DFT results

## triclinic Cu<sub>2</sub>ZrCl<sub>6</sub> in P1, triclinic, (012) facet
r2SCAN+D4 results
surface energy γ: 0.12 J/m²

## monoclinic GaSBr<sub>7</sub> in Pc, monoclinic, substitutional phosphorus on the sulfur site
the study of a defect in HSE06 (with r2SCAN+rVV10's lattice and size correction) results
HSE06 donor ionization energy: 1.73 eV
HSE06 defect acceptor level above the VBM: 1.57 eV
deepest defect energy level above the VBM or below the CBM, whichever is closer (DFT-HSE06): 1.57 eV

## trigonal Fe<sub>5</sub>Ge in P-3m1, trigonal
r2SCAN+rVV10 results
total magnetic moment per atom: 2.14 μB/atom

## cubic Cs<sub>2</sub>AgScCl<sub>6</sub> in Fm-3m, cubic, (111) facet, atoms: as cut, against: water
r2SCAN+rVV10 results
IE (semilocal DFT): 5.15 eV
χ (semilocal DFT): 1.56 eV
conduction-band margin for HER at pH 7 without a hybrid functional: 2.46 eV
band-edge overpotential available for oxygen evolution at pH 7 from non-hybrid DFT: -0.11 eV
limiting driving force for water splitting at pH 7 (semilocal DFT): -0.11 eV

## triclinic Mn<sub>13</sub>Fe<sub>11</sub>O<sub>32</sub> in P-1, triclinic
r2SCAN+U results
volume per atom: 11.1 Å3/atom

## tetragonal Ba<sub>2</sub>ZnF<sub>6</sub> in I4/mmm, tetragonal
HSE06 results
calculated smallest direct gap: 8.16 eV
calculated band gap in the presence of spin-orbit coupling: 7.28 eV
mass density: 5.44 g/cm^3
decomposition energy ΔE<sub>d</sub> (compound minus competing phases): 27 meV/atom

## orthorhombic Ca<sub>3</sub>In<sub>2</sub>O<sub>6</sub> in Pmc2<sub>1</sub>, orthorhombic
r2SCAN results
K<sub>0</sub>: 125 GPa

## orthorhombic ZrCoSi in Pnma, orthorhombic
r2SCAN results
remark: the magnetic order is undecided
highest magnetic moment on any atom: 0.85 μB
volume magnetization μ<sub>0M</sub>: 0.21 T
absolute spin polarisation at the Fermi level: 15 %
ferromagnetic stabilization energy relative to the lowest competing magnetic order: 1 meV per magnetic atom

## tetragonal Ga<sub>2</sub>BiP in I-42d, tetragonal
r2SCAN results
remark: with spin-orbit coupling
decomposition energy ΔE<sub>d</sub> (compound minus competing phases): 68 meV/atom

## orthorhombic Ba<sub>3</sub>Ti<sub>2</sub>O<sub>7</sub> in Fmm2, orthorhombic
HSE06 results
total magnetic moment per atom: 0.00 μB/atom

## rhombohedral Bi<sub>2</sub>InTe<sub>4</sub> in R-3m, rhombohedral
r2SCAN+rVV10 results
area-normalized exfoliation energy: 20.8 meV/Å²
E<sub>exf</sub> (no vdW term): 5.88 meV/Å²

## rhombohedral Zn<sub>8</sub>HfTi<sub>7</sub>F<sub>48</sub> in R-3, rhombohedral, (01-12) facet
r2SCAN results
remark: may be polar
surface energy γ: 0.63 J/m²

## tetragonal Zr<sub>2</sub>Ni<sub>2</sub>Ag in P4/mbm, tetragonal
r2SCAN results
total magnetic moment per atom: 0.00 μB/atom

## InSb3F18 in P-3c1
r2SCAN results
calculated energy gap: 4.70 eV

## tetragonal Cr<sub>3</sub>GeN in P-42<sub>1</sub>m, tetragonal
r2SCAN results
elastic shear modulus: 65 GPa
elastic modulus: 167 GPa

## orthorhombic Sc<sub>2</sub>TiO<sub>5</sub> in Cmc2<sub>1</sub>, orthorhombic, substitutional chromium on the titanium site
r2SCAN, against HSE06's band edges results
depth of the donor charge transition level from the CBM: 3.28 eV
acceptor ionization energy ΔE<sub>A</sub> from the valence band edge: 2.55 eV
energy separation between the deepest defect level and the nearest band edge: 2.43 eV